{"compound": "β-TiCl3", "space_group": "P63/mcm", "method": "Boltzmann equation in r²SCAN+U+rVV10", "wave-like tunneling fraction of the lattice thermal conductivity at 300 K from the Boltzmann transport equation with r2SCAN+U [%]": 2.00, "r2SCAN+U BTE mode-averaged phonon linewidth normalized by frequency at 300 K [%]": 3.40}
{"compound": "monoclinic strontium hafnium vanadium oxide (SrHfV2O8)", "space_group": "P21/c", "method": "Boltzmann equation in r²SCAN+U", "wave-like tunneling fraction of the lattice thermal conductivity at 300 K from the Boltzmann transport equation with r2SCAN+U [%]": 34.66, "κ_L,max/κ_L,min at 300 K from the r²SCAN+U phonon BTE": 1.60, "lattice thermal conductivity along the least conductive direction at 300 K (BTE, r2SCAN+U) [W m⁻¹ K⁻¹]": 1.50, "mode-averaged phonon linewidth normalized by frequency at 300 K in r2SCAN with a Hubbard U correction [%]": 2.7, "average lattice thermal conductivity at 300 K (r2SCAN+U) [W m⁻¹ K⁻¹]": 1.94}
{"compound": "monoclinic strontium tungsten oxide (SrW2O6)", "space_group": "C2/m", "method": "Boltzmann equation in r²SCAN+U", "wave-like tunneling fraction of the lattice thermal conductivity at 300 K from the Boltzmann transport equation with r2SCAN+U [%]": 4.63, "mode-averaged phonon linewidth normalized by frequency at 300 K in r2SCAN with a Hubbard U correction [%]": 2.1}
{"compound": "orthorhombic cesium copper oxide (Cs3CuO3)", "space_group": "Pbca", "method": "Boltzmann equation in r²SCAN+U", "wave-like tunneling fraction of the lattice thermal conductivity at 300 K from the Boltzmann transport equation with r2SCAN+U [%]": 49.00, "r2SCAN+U BTE mode-averaged phonon linewidth normalized by frequency at 300 K [%]": 5.10}
{"compound": "Sr5Cu2O8", "space_group": "I4/mmm", "method": "Boltzmann equation in r²SCAN+U", "wave-like tunneling fraction of the lattice thermal conductivity at 300 K from the Boltzmann transport equation with r2SCAN+U [%]": 9.13, "κ_L,max/κ_L,min at 300 K from the r²SCAN+U phonon BTE": 1.20, "lattice thermal conductivity along the least conductive direction at 300 K (BTE, r2SCAN+U) [W m⁻¹ K⁻¹]": 4.52, "r2SCAN+U BTE mode-averaged phonon linewidth normalized by frequency at 300 K [%]": 2.45, "average lattice thermal conductivity at 300 K from the Boltzmann transport equation with r2SCAN+U [W m⁻¹ K⁻¹]": 4.81}
{"compound": "triclinic tin vanadium oxide (SnV3O8)", "space_group": "P1", "method": "Boltzmann equation in r²SCAN+U", "wave-like tunneling fraction of the lattice thermal conductivity at 300 K from the Boltzmann transport equation with r2SCAN+U [%]": 4.00, "mode-averaged phonon linewidth normalized by frequency at 300 K in r2SCAN with a Hubbard U correction [%]": 1.3}
{"compound": "cubic magnesium nickel oxide (Mg6NiO8)", "space_group": "Fm-3m", "method": "Boltzmann equation in r²SCAN+U", "wave-like tunneling fraction of the lattice thermal conductivity at 300 K from the Boltzmann transport equation with r2SCAN+U [%]": 3.62, "κ_L,max/κ_L,min at 300 K from the r²SCAN+U phonon BTE": 1.00, "lattice thermal conductivity along the least conductive direction at 300 K (BTE, r2SCAN+U) [W m⁻¹ K⁻¹]": 20.51, "r2SCAN+U BTE mode-averaged phonon linewidth normalized by frequency at 300 K [%]": 0.71, "average lattice thermal conductivity at 300 K from the Boltzmann transport equation with r2SCAN+U [W m⁻¹ K⁻¹]": 20.51}
{"compound": "hexagonal MoBO3", "space_group": "P63/m", "method": "Boltzmann equation in r²SCAN+U", "wave-like tunneling fraction of the lattice thermal conductivity at 300 K from the Boltzmann transport equation with r2SCAN+U [%]": 0.58, "r2SCAN+U BTE mode-averaged phonon linewidth normalized by frequency at 300 K [%]": 0.74}